Computed values

Formula, Symmetry, Method, Result
monoclinic RbCa2NpBr8, P2/m, r²SCAN+rVV10, Np-projected spin moment magnitude from a calculation with spin-orbit coupling 3.63 μ_B
hexagonal EuTl3, P63/mmc, r2SCAN, Eu-projected spin moment magnitude from a calculation with spin-orbit coupling 6.87 μ_B
TaCo2Ru, P4/mmm, r2SCAN, Co-projected spin moment magnitude from a calculation with spin-orbit coupling 1.43 μ_B
cubic PbNpF6, Fm-3m, r²SCAN+U, Np-projected spin moment magnitude from a calculation with spin-orbit coupling 2.46 μ_B; net spin magnetic moment including spin–orbit interaction 2.87 μB per formula unit
LiScUSe4, Imma, r²SCAN+rVV10, U-projected spin moment magnitude from a calculation with spin-orbit coupling 1.87 μ_B
K5Np3O12, P-62m, r²SCAN+U, Np-projected spin moment magnitude from a calculation with spin-orbit coupling 0.60 μ_B
tetragonal HfTiNbZn, P4mm, r2SCAN, Hf-projected spin moment magnitude from a calculation with spin-orbit coupling 0.18 μ_B; Ti-projected spin moment magnitude from a calculation with spin-orbit coupling 0.61 μ_B
monoclinic Na3Tl3RuO8, C2/m, r2SCAN, Ru-projected spin moment magnitude from a calculation with spin-orbit coupling 1.22 μ_B; net spin magnetic moment including spin–orbit interaction 1.99 μB per formula unit
rhombohedral MnTa3Te8, R3m, r²SCAN+rVV10, Mn-projected spin moment magnitude from a calculation with spin-orbit coupling 3.38 μ_B; Ta-projected spin moment magnitude from a calculation with spin-orbit coupling 0.31 μ_B; net spin magnetic moment including spin–orbit interaction 1.57 μB per formula unit
monoclinic Li2IrO4, C2/m, r2SCAN, Ir-projected spin moment magnitude from a calculation with spin-orbit coupling 0.34 μ_B
Sr2MnPtO6, I4/m, r²SCAN+U, Mn-projected spin moment magnitude from a calculation with spin-orbit coupling 2.88 μ_B; net spin magnetic moment including spin–orbit interaction 3.34 μB per formula unit
rhombohedral Co3Sn2Se2, R-3m, r2SCAN, Co-projected spin moment magnitude from a calculation with spin-orbit coupling 0.45 μ_B; net spin magnetic moment including spin–orbit interaction 1.00 μB per formula unit